R3m InGaZnO₄ with 6.25% of the O atoms replaced by F (3.1×10²¹ cm⁻³) (crystal with Ga and Zn in separate layers, periodic array of neutral dopants, site beside 1 Ga and 3 Zn, at the undoped r2SCAN lattice, site symmetry 3m) was studied in DFT-r2SCAN (remark: not checked against measurements; another form is close in energy, and other methods may prefer it), where its average bond length around F equals 2.142 Å, its shortest distance from F to an atom in its first coordination shell equals 2.072 Å, its maximum nearest-neighbour distance of F equals 2.353 Å, its displacement Δr of F relative to the host lattice site equals 0.19 Å, its average first-shell distance around the replaced atom in the undoped lattice equals 1.988 Å and its ⟨Δa/a⟩ expected on full cell relaxation equals 0.683 %.